First-principles data

At the PBEsol+D3 level, AgHg2GaTe4 (space group I-42m) (+2.4% biaxial strain in the (001) plane) shows an E_strained − E_unstrained of 4.060 meV per atom and a mean biaxial stress (tension positive) of 0.893 GPa.
At the DFT (PBEsol) level, Bi3SbS4O4 (space group Amm2) (remark: doubtful: the cell and its end members may not have kept one structure) shows a ΔH_mix relative to BiSO (I4/mmm) and SbSO (I4/mmm) of -4.455 meV per atom.
According to hybrid DFT (HSE06), ordered ZrAgAl0.25Ga0.75 (space group Imm2) has a volume of 18 Å^3/atom.
At the DFT (r2SCAN) level, HfAuZn2 (space group F-43m) shows a unit cell dimension a of 6.431 Å, a D_calc of 12.64 g cm⁻³ and a mean nearest-neighbour distance of 2.785 Å.
According to DFT (PBEsol), Nb3W2V (space group P4/mmm) has a compression modulus of 226 GPa.
According to DFT (r2SCAN), ordered BaW0.5Mo0.5O4 (space group I-4) has a volume of 17 Å^3/atom.
At the vdW-DF-cx level, BaSnS3 (space group C2/m) shows an enthalpy of formation of -1.4 eV per atom.
At the OFR2 level, C2ZnN2S2 (space group P21/c) (remark: doubtful) shows a direction-averaged hole mass mh (harmonic mean) of 3.484 m_0.